Within DFT-r2SCAN, pyrochlore Lu2V2O7 (#227) (uniaxial [110] strain of -2.4%) is found to have a lowest optical-branch frequency at the BZ center (negative for an imaginary mode) of -82.44 cm^-1.
In2B2P3Sb (R3m) was studied in PET-MAD-S 1.6 (machine-learned potential), where its lowest optical-branch frequency at the BZ center (negative for an imaginary mode) equals 39.67 cm^-1.
weberite-type La3TaO7 (#63) (uniaxial strain ∥ [100]: +1%, transverse dimensions constant) was studied in DFT-r2SCAN, where its lowest optical-branch frequency at the BZ center (negative for an imaginary mode) equals -38.43 cm^-1, its one-third of the trace of the high-frequency dielectric tensor equals 4.470 and its directionally averaged long-wavelength refractive index equals 2.114.
Within PET-OMat-S (machine-learned potential), RuIrCu (P4/nmm) is found to have a lowest optical-branch frequency at the BZ center (negative for an imaginary mode) of 74.75 cm^-1.
Within DFT-PBEsol, Hg4SeTe3 (#25) (remark: metallic, and in good metals electrons carry most of the heat; the lattice part leaves out scattering by electrons, so may be too high) is found to have a lowest optical-branch frequency at the BZ center (negative for an imaginary mode) of 17.38 cm^-1, an average lattice thermal conductivity at 300 K of 1.005 W/mK and an orientation-averaged phonon thermal conductivity at 300 K for isotopically pure material of 1.006 W/mK.
D019 Fe3Ga (uniaxial [0001] strain of -0.8%) was studied in DFT-HSE06 (remark: doubtful), where its lowest optical-branch frequency at the BZ center (negative for an imaginary mode) equals 87.19 cm^-1.
GaCl2I (C2/m) was studied in r2SCAN+D3(BJ), where its lowest optical-branch frequency at the BZ center (negative for an imaginary mode) equals 36.17 cm^-1.
Within DFT-r2SCAN, NaRhF6 (R-3) is found to have a lowest optical-branch frequency at the BZ center (negative for an imaginary mode) of -857.0 cm^-1.